Simulation summary

CHCHCHC(CH)CHC adsorbed on the Rh(111) surface was studied in rev-vdW-DF2, where its minimum bond length from adsorbed-species carbon to surface rhodium equals 1.96 Å and its r_max(C–C), adsorbate-internal bonds equals 1.49 Å.